First-principles data

1. PdCu₂Au (P4/mmm): r2SCAN meta-GGA formation energy -0.14 eV/atom
2. NASICON-type AgSn₂(PO₄)₃: r2SCAN meta-GGA electrons per atom (filled shells, Ag 4d) 10, band centre from the valence band top (filled shells, Ag 4d) -0.79 eV, electrons per atom (filled shells, Sn 5s) 0.6, band centre from the valence band top (filled shells, Sn 5s) -9.46 eV, electrons per atom (filled shells, Sn 5p) 0.9, band centre from the valence band top (filled shells, Sn 5p) -6.78 eV
3. Ba₅Ag₂In (I4/mcm): r2SCAN meta-GGA resistivity times mean free path along worst axis 66.0 ×10⁻¹⁶ Ω m², spin polarisation of current -9 %
4. Sr(BF₄)₃ (P6₃/m): r2SCAN meta-GGA formation energy -3.09 eV/atom
5. Rb₂NaCdF₆ (Fm-3m): r2SCAN meta-GGA volume 16.5 Å³/atom
6. BaAsN (C2/m): r²SCAN+rVV10 colour CIELAB (L*) 50, colour CIELAB (a*) 2, colour CIELAB (b*) -15, colour CIELAB (C*) 15
7. Sr2Ag3ZnIn4 (P-4m2): r2SCAN meta-GGA mean Bader basin volume (Sr) 21.1 Å³, mean Bader basin volume (Ag) 26.6 Å³, mean Bader basin volume (Zn) 21.4 Å³, mean Bader basin volume (In) 26.9 Å³
8. WPd7Pt4 (P-1): r2SCAN meta-GGA states at the Fermi level 0.92 per eV per atom